Calculated properties

Compound & Symmetry & System & Functional & Result \\
\hline
Cs$_2$GeP$_2$ & No. 72 & Sb-for-Ge substitution, 1 in 6 & PBEsol & computed max. energy gap near E$_F$ 0.559 eV; computed energy gap between occupied and unoccupied states 0.063 eV \\
Rb2ScAgF6 & R-3 & Ti substituting for Sc, 1 in 4 & HSE06 & computed max. energy gap near E$_F$ 2.765 eV; computed energy gap between occupied and unoccupied states 2.539 eV; net μ$_{spin}$ per cell 1 Bohr magnetons; maximum local spin moment 0.786 Bohr magnetons \\
AlBN2 & Imm2 & - & HSE06+D3(BJ) & computed max. energy gap near E$_F$ 3.631 eV; computed energy gap between occupied and unoccupied states 3.631 eV \\
Hf3SSe2Te3 & - & sheet & HSE12 & computed max. energy gap near E$_F$ 0.346 eV; computed energy gap between occupied and unoccupied states 0.346 eV \\